Simulation summary

Formula, Symmetry, Theory, Remark, ΔHf [eV atom⁻¹]
SnHg4SeTe4, "I4/mmm, No. 139", DFT (r2SCAN), -, -0.12
Pt3GeS4, Pmm2, SevenNet-l3i5 (machine-learned potential), doubtful: it relaxed to a cell whose proportions differ from the given one's by over 8%, -0.07
CoNiPt2, P-6m2, AM05, doubtful: it includes the strain energy of another functional's geometry, -0.01
FePb2C6P6, "P-3, No. 147", DFT-LDA, doubtful: it includes the strain energy of another functional's geometry, 1.15
TaNbBi2P2, "Pm, No. 6", optB86b-vdW, doubtful: it includes the strain energy of another functional's geometry, -0.16
Cd3Al2O6, "R3m, No. 160", hybrid DFT (HSE06), doubtful: it includes the strain energy of another functional's geometry, -1.78
In4S2Se3Te, "Pm, No. 6", DFT-LDA, doubtful: it includes the strain energy of another functional's geometry, -0.51
Sn2Si6C7Ge, "R3m, No. 160", PET-OMAD-S (machine-learned potential), -, 0.25